Calculated properties

Task: estimate the r2SCAN result for an O atom (bonded to 1 In, 1 Ga and 1 Zn; 2.29 Å from the defect) at interstitial H (charge -1; as a hydroxyl; nearest metals Zn at 2.4 Å, In at 2.7 Å, Zn at 2.8 Å, In at 2.9 Å and In at 2.9 Å) in amorphous InGaZnO4 with a low mass density of 5.24 g cm⁻³ (remark: not checked against measurements; a learned potential made the glass; it may ionize in a larger cell; metals trap two of the electrons, and in HSE06 such forms are almost never as stable as charge +1; without the cell's charged background, about 0.2 eV higher per unit of positive charge; with the core hole its sign may differ).
Answer: O 1s BE shift (initial state only) vs. mean O BE of the defect-free film 0.06 eV and defect-induced initial-state shift in the O 1s binding energy of the same atom -0.20 eV